Formula  Symmetry  Case  Method  Remark  Surface energy per unit area [J/m²]  measured
ordered Hf<sub>0.5</sub>Ti<sub>0.5</sub>N(11-20) surface  P-6m2  6.1 Å thick film  SevenNet-0 (machine-learned potential)  -  2.23  -
cadmium oxide(110) surface  F-43m  7.2 Å thick film  SevenNet-0 (machine-learned potential)  -  0.65  CdO (Fm-3m): mean surface energy 0.5 J/m² (rough surface enthalpy from heat of dissolution of powder, heat of solution calorimetry)
ordered Sn<sub>0.5</sub>Si<sub>0.5</sub>(100) surface  I-4m2  10.7 Å thick film  RPBE  doubtful: it includes the strain energy of another functional's geometry  0.46  -
In4AlAs2Sb3  R3m  (11-20) surface, 4.5 Å film  DFT (PBEsol)  doubtful: it includes the strain energy of another functional's geometry  0.40  -
Ce<sub>2</sub>NiSi<sub>3</sub>(11-20) surface  P-6m2  4.0 Å thick film  MACE-MPA-0 (machine-learned potential)  -  1.25  -
Pb<sub>3</sub>S<sub>2</sub>Se(11-20) surface  P-3m1  4.2 Å thick film  LAK  doubtful: it includes the strain energy of another functional's geometry  0.18  -
ordered NiGe<sub>0.5</sub>Si<sub>0.5</sub>(010) surface  Pmc2<sub>1</sub>  5.7 Å thick film  DFT (PBE)  -  1.88  -
CdZn<sub>2</sub>Te<sub>3</sub>(11-20) surface  P3m1  4.3 Å thick film  DFT-LDA  -  0.33  -
Ba2BiTaO6  C2/m  (010) surface, 9.1 Å film  MACE-MPA-0 (machine-learned potential)  -  0.81  -
YScAs2  P4/mmm  (110) surface, 8.4 Å film  DFT (PBE)  doubtful: it includes the strain energy of another functional's geometry  0.61  -
rock-salt HfC  Fm-3m  (001) surface, 20.9 Å film  DFT (PBEsol)  doubtful: it includes the strain energy of another functional's geometry  1.98  HfC (phase not stated): mean surface energy 1.825 J/m² (1773 K, multiphase equilibrium)
zirconium nitride(10-10) surface  P6<sub>3</sub>/mmc  5.5 Å thick film  DFT (PBEsol)  -  2.30  -